DFT results

U2O(PO4)2 (Cmce)
functional: r²SCAN+U shifted to the HSE06 gap
onset of direct absorption at 1 per μm: 3.62 eV
calculated onset above band gap: 0.07 eV
onset of direct absorption at 10 per μm: 5.96 eV
direct absorption at 589 nm: 0.00 per μm
efficiency of an ideal solar cell 0.5 μm thick by direct absorption: 0.7 %

CsCrO3F (cesium fluorochromate) (Cc)
functional: r²SCAN shifted to the HSE06 gap
onset of direct absorption at 1 per μm: 4.46 eV
calculated onset above band gap: 0.02 eV
onset of direct absorption at 10 per μm: 4.57 eV
direct absorption at 589 nm: 0.00 per μm
efficiency of an ideal solar cell 0.5 μm thick by direct absorption: 0.0 %

Sc3MoO6 (R-3)
functional: r²SCAN+U shifted to the HSE06 gap
onset of direct absorption at 1 per μm: 3.32 eV
calculated onset above band gap: 0.20 eV
onset of direct absorption at 10 per μm: 4.21 eV
direct absorption at 589 nm: 0.00 per μm
efficiency of an ideal solar cell 0.5 μm thick by direct absorption: 2.2 %

C12H14O6 (C2221)
functional: r²SCAN+rVV10 shifted to the HSE06 gap
onset of direct absorption at 1 per μm: 5.08 eV
calculated onset above band gap: 0.02 eV
onset of direct absorption at 10 per μm: 5.09 eV
direct absorption at 589 nm: 0.00 per μm
efficiency of an ideal solar cell 0.5 μm thick by direct absorption: 0.0 %

Ra4PbO5 (I4)
functional: r²SCAN shifted to the HSE06 gap
onset of direct absorption at 1 per μm: 3.83 eV
calculated onset above band gap: 0.34 eV
onset of direct absorption at 10 per μm: 4.21 eV
direct absorption at 589 nm: 0.00 per μm
efficiency of an ideal solar cell 0.5 μm thick by direct absorption: 0.2 %

S8O (octasulfur monoxide) (Pca21)
functional: r²SCAN+rVV10 shifted to the HSE06 gap
onset of direct absorption at 1 per μm: 3.30 eV
calculated onset above band gap: 0.10 eV
onset of direct absorption at 10 per μm: 3.50 eV
direct absorption at 589 nm: 0.00 per μm
efficiency of an ideal solar cell 0.5 μm thick by direct absorption: 2.1 %

Cs2Rb2P2O7 (C2/m)
functional: r²SCAN shifted to the HSE06 gap
onset of direct absorption at 1 per μm: 7.15 eV
calculated onset above band gap: 0.97 eV
onset of direct absorption at 10 per μm: 7.69 eV
direct absorption at 589 nm: 0.00 per μm
efficiency of an ideal solar cell 0.5 μm thick by direct absorption: 0.0 %

RbRaUO4 (I4mm)
functional: r²SCAN+U shifted to the HSE06 gap
onset of direct absorption at 1 per μm: 5.25 eV
calculated onset above band gap: 1.58 eV
onset of direct absorption at 10 per μm: 5.59 eV
direct absorption at 589 nm: 0.00 per μm
efficiency of an ideal solar cell 0.5 μm thick by direct absorption: 0.0 %

GaC5NH5I3 (P-1)
functional: r²SCAN+rVV10 shifted to the HSE06 gap
onset of direct absorption at 1 per μm: 3.93 eV
calculated onset above band gap: 0.06 eV
onset of direct absorption at 10 per μm: 4.44 eV
direct absorption at 589 nm: 0.00 per μm
efficiency of an ideal solar cell 0.5 μm thick by direct absorption: 0.1 %

Cs2TlCl3 (R-3c)
functional: r²SCAN shifted to the HSE06 gap + SOC
onset of direct absorption at 1 per μm: 3.97 eV
calculated onset above band gap: 0.06 eV
onset of direct absorption at 10 per μm: 4.55 eV
direct absorption at 589 nm: 0.00 per μm
efficiency of an ideal solar cell 0.5 μm thick by direct absorption: 0.0 %

RbTl5Cl6 (C2/m)
functional: r²SCAN+rVV10 shifted to the HSE06 gap
onset of direct absorption at 1 per μm: 3.61 eV
calculated onset above band gap: 0.03 eV
onset of direct absorption at 10 per μm: 4.24 eV
direct absorption at 589 nm: 0.00 per μm
efficiency of an ideal solar cell 0.5 μm thick by direct absorption: 0.8 %

K2MgF4 (I4/mmm)
functional: r²SCAN shifted to the HSE06 gap
onset of direct absorption at 1 per μm: 9.01 eV
calculated onset above band gap: 0.17 eV
onset of direct absorption at 10 per μm: 9.60 eV
direct absorption at 589 nm: 0.00 per μm
efficiency of an ideal solar cell 0.5 μm thick by direct absorption: 0.0 %